Calculated properties

compound, symmetry, method, remark, total magnetic moment per atom [μ_B/atom]
CdBrCl, R3m, HSE06+D3, -, 0.00
TiCoO3, R3c, r2SCAN meta-GGA, -, 0.00
NiGe2SiO7, P1, DFT (PBEsol), -, 0.00
Hf4MgS8, F-43m, r2SCAN+rVV10, -, 0.00
MgCrRhO4, Imma, r2SCAN+U, -, 0.00
R-Nb2O5, C2/m, r2SCAN meta-GGA, -, 0.00
Sn4Hf2Ca, I4/mmm, r2SCAN meta-GGA, -, 0.00
TiOF, Pmn21, r2SCAN meta-GGA, the magnetic order is undecided, 0.33
Pd6ZrY, Fm-3m, r2SCAN meta-GGA, -, 0.00
OsNiZr2Sb2, P-4m2, r2SCAN meta-GGA, -, 0.00
SnGaInBeAs4, I-4, r2SCAN meta-GGA, -, 0.00
AlInP2, P-4m2, r2SCAN+rVV10, -, 0.00
MnInAsO6, P312, r2SCAN+U, -, 0.00
CrB-type PtTh, -, r2SCAN meta-GGA, -, 0.00
HgAg2SiO4, Fmm2, r2SCAN meta-GGA, -, 0.00
TiZrCN, R3m, r2SCAN meta-GGA, -, 0.00